[r2SCAN+rVV10] R-3m NaHoS2(10-14) on P63/mmc MoSe2(0001): work of interfacial separation = 0.335 J/m², minimum atom–atom distance between film and substrate = 3.51 angstrom, interface dipole barrier = -0.0275 eV
[r2SCAN+rVV10] AgScSe2(0001) (P-3m1) grown on TeO2(110) (P41212), lattice match 2: work of interfacial separation = 0.891 J/m², minimum atom–atom distance between film and substrate = 2.24 angstrom, interface dipole barrier = 0.588 eV
[r2SCAN+rVV10] Ni2Ge(100) (Pnma) grown on NiSi2(110) (Fm-3m): work of interfacial separation = 2.55 J/m², minimum atom–atom distance between film and substrate = 2.17 angstrom, interfacial contact potential = 0.0873 eV
[r2SCAN+rVV10] Ti5Si4(001) (P41212) grown on PtSn2(110) (Fm-3m), lattice match 2: work of interfacial separation = 2.33 J/m², minimum atom–atom distance between film and substrate = 2.33 angstrom, interfacial contact potential = -0.579 eV
[r2SCAN+rVV10] P63/mmc Mg(0001) on Pnma MoGe2(100), fit 3: work of interfacial separation = 1.93 J/m², minimum atom–atom distance between film and substrate = 2.53 angstrom, interfacial contact potential = -1.06 eV
[r2SCAN+rVV10] MgIn2S4(100) (Fd-3m) grown on Cu2HgGeS4(001) (I-42m): work of interfacial separation = 0.484 J/m², minimum atom–atom distance between film and substrate = 2.20 angstrom, interface dipole barrier = 0.0153 eV
[r2SCAN+rVV10] Ba2PbO4(001) (I4/mmm) grown on Ga2O3(100) (C2/m): work of interfacial separation = 0.895 J/m², minimum atom–atom distance between film and substrate = 1.94 angstrom, interface dipole barrier = -2.50 eV
[r2SCAN+rVV10] F-43m BAs(110) on R-3 ZnSnF6(01-12): work of interfacial separation = 0.604 J/m², minimum atom–atom distance between film and substrate = 1.49 angstrom, interface dipole barrier = -1.21 eV
[r2SCAN+rVV10] Pt(111) (Fm-3m) grown on Ti3B4(001) (Immm): work of interfacial separation = 4.95 J/m², minimum atom–atom distance between film and substrate = 2.35 angstrom, interfacial contact potential = 2.05 eV
[r2SCAN+rVV10] W(110) deposited on scheelite-type CaWO4(001) (remark: this method failed a lab check: a work of adhesion's change between two substrates): work of separation (WoS) = 1.53 J/m², adhesion work (no more than twice the surface energy of the metal) = 1.53 J/m², Young–Dupré contact angle = 128 degrees
[r2SCAN+rVV10] P-3m1 Ge2Sb2Te5(0001) on Cc Cu2SiS3(010): work of interfacial separation = 0.257 J/m², minimum atom–atom distance between film and substrate = 2.74 angstrom, interface dipole barrier = -0.838 eV
[r2SCAN+rVV10] InOF(100) (Fddd) grown on CuInS2(110) (I-42d): work of interfacial separation = 0.969 J/m², minimum atom–atom distance between film and substrate = 2.10 angstrom, interface dipole barrier = 0.880 eV